Calculations on a (10-10) film of Fe6Co5Ni (about 10 Å thick ({211} on the underlying cubic axes), with Ru for the outermost Fe) with PBEsol yield a largest spin moment on one atom of 2.817 μB.

Calculations on the (101) surface of FeBi2 (I4/mcm) (10.9 Å film) with HSE06 (remark: doubtful: the result may have an error that comes from the set-up or the analysis) yield a largest spin moment on one atom of 3.098 μB.

With PBEsol+U, we obtain for hexagonal HCoOCl (P63mc) a largest spin moment on one atom of 2.711 μB.

With HSE06, we obtain for the (11-20) surface of LaNiO6I (P312) (10.4 Å film) a largest spin moment on one atom of 0.956 μB.

With HSE06, we obtain for the (11-20) facet of trigonal MoZnInF6 (P312) (11.0 Å film) a largest spin moment on one atom of 1.978 μB.

With HISS, we obtain for TiCr2Te6 (C2/m) a largest spin moment on one atom of 3.430 μB.

Calculations on a neutral Nb-on-Al antisite in AlNbO4 (C2/c) (24-atom cell) with HSE06 (remark: doubtful: the result may have an error that comes from the set-up or the analysis) yield a largest spin moment on one atom of 0.427 μB.

With PBEsol+D3(BJ), we obtain for the neutral Hg vacancy (site 1 of 4) in trigonal BeHg2Te3 (P3m1) (36-atom cell) a largest spin moment on one atom of 0.000 μB.

Calculations on rhombohedral ZnV2O4 (R3m) with WC yield a largest spin moment on one atom of 1.908 μB. Measurements on ZnV2O4 (spinel) find an ordered moment of 0.6 μB (for V, approximate, below Néel temperature).

With PBEsol, we obtain for the (100) surface of LiFeCl4 (I-4) (5.6 Å film) a largest spin moment on one atom of 3.665 μB.

Calculations on rhombohedral BaSrMn2F12 (R-3m) with AM05 yield a largest spin moment on one atom of 2.610 μB.

Calculations on trigonal LiSrCrF6 (P312) with PBEsol yield a largest spin moment on one atom of 2.797 μB.

Calculations on the (11-20) facet of rhombohedral V6WO12 (R-3) (8.9 Å film) with r2SCAN+rVV10 yield a largest spin moment on one atom of 1.714 μB.

Calculations on monoclinic ferrous tantalate (C2/m) with HSE06 yield a largest spin moment on one atom of 3.714 μB. In experiments on FeTa2O6 (P42/mnm), the ordered moment is 4.08 μB (for Fe).

With PBE0, we obtain for Cu2ZnO4 (I41/amd) (remark: not the ground state) a largest spin moment on one atom of 1.109 μB.

Calculations on substitutional Pb on the Al site (site 4 of 6) in rhombohedral ordered Ga0.25Al0.75As (R3m) (1 in 18) with MN15 yield a largest spin moment on one atom of 0.099 μB.

With HISS, we obtain for hexagonal WMo2VS8 (P-6m2) a largest spin moment on one atom of 1.160 μB.

With r2SCANh, we obtain for rhombohedral La2CoCrO6 (R-3) a largest spin moment on one atom of 2.797 μB.

With HISS, we obtain for monoclinic CuMnBiSe3 (P21/m) (remark: not the ground state) a largest spin moment on one atom of 4.612 μB.

Calculations on rhombohedral Mg2PbMnO6 (R3) with DD-RSH-CAM yield a largest spin moment on one atom of 3.305 μB.

With HLE17, we obtain for the (001) facet of orthorhombic InCrO3 (Pnma) (10.3 Å film) (remark: not the ground state) a largest spin moment on one atom of 3.017 μB.

Calculations on Te substituting for I (site 3 of 3) in Ba4PI5 (P-1) (1 in 15) with r2SCAN (remark: doubtful) yield a largest spin moment on one atom of 0.714 μB.

With HSE03, we obtain for trigonal VMo2TaS8 (P3m1) a largest spin moment on one atom of 1.120 μB.

Calculations on trigonal Ca2MnBr6 (P-31m) with LDA yield a largest spin moment on one atom of 4.272 μB.

Calculations on the (010) facet of orthorhombic ZnVO3 (Cmcm) (20.3 Å film) with r2SCAN yield a largest spin moment on one atom of 0.802 μB.

With PBEsol, we obtain for substitutional In on the vanadium site in monoclinic calcium metavanadate (C2/m) (1 in 6) a largest spin moment on one atom of 0.793 μB.

With PBEsol, we obtain for trigonal InSnVBr6 (P312) a largest spin moment on one atom of 1.994 μB.

With r2SCAN, we obtain for the (010) facet of monoclinic Mn2TiSe4 (Cm) (3.5 Å film) a largest spin moment on one atom of 4.479 μB.

Calculations on the (100) facet of tetragonal HoSF (P4/nmm) (5.6 Å film) with r2SCAN (remark: doubtful: the cell isn't fully relaxed) yield a largest spin moment on one atom of 3.918 μB.

With PBEsol, we obtain for the (11-20) surface of UV2O6 (P-31m) (7.4 Å film) a largest spin moment on one atom of 1.252 μB.

Calculations on a two-dimensional crystal of monoclinic ZrVTe4 (P2/m) (1 layer) with r2SCAN+rVV10 yield a largest spin moment on one atom of 1.813 μB.

Calculations on rhombohedral Zn2Cr3GaSe8 (R-3m) with TM (remark: not the ground state) yield a largest spin moment on one atom of 2.966 μB.